DFT results

| Crystal | Symmetry | Functional | Remark | Result |
|---|---|---|---|---|
| layered LiRhO₂ | #166 | r2SCAN + SOC | - | a-axis Seebeck coefficient αa (undoped, T = 900 K) -696 μV K⁻¹; intrinsic c-axis thermopower at 900 K -846 μV K⁻¹ |
| CoTaTe2 | P3m1 | HSE06 + SOC | - | a-axis Seebeck coefficient αa (undoped, T = 600 K) -10 μV K⁻¹; a-axis Seebeck coefficient αa (undoped, T = 900 K) 35 μV K⁻¹; intrinsic c-axis thermopower at 600 K 377 μV K⁻¹; intrinsic c-axis thermopower at 900 K 282 μV K⁻¹ |
| hexagonal ScAuGe | #186 | r2SCAN + SOC | The undoped crystal's own electrons and holes change the coefficient by 10 μV/K or more up to 10²⁰ per cm³ at 300 K, up to 10²⁰ at 600 K and up to 10²⁰ at 900 K, and the second set's often at heavier doping and lower temperature too. Those values, of which some even have their sign reversed, hang on the overlap, and on giving electrons and holes the same relaxation time. r2SCAN can close a real gap. HSE06 gives these bands no gap | a-axis Seebeck coefficient αa (undoped, T = 300 K) 8 μV K⁻¹; a-axis Seebeck coefficient αa (undoped, T = 600 K) 20 μV K⁻¹; a-axis Seebeck coefficient αa (undoped, T = 900 K) 27 μV K⁻¹; intrinsic c-axis thermopower at 300 K -73 μV K⁻¹; intrinsic c-axis thermopower at 600 K -67 μV K⁻¹; intrinsic c-axis thermopower at 900 K -46 μV K⁻¹ |
| hexagonal tungstic oxide | #193 | r2SCAN + SOC | - | a-axis Seebeck coefficient αa (undoped, T = 900 K) -319 μV K⁻¹; intrinsic c-axis thermopower at 900 K -647 μV K⁻¹ |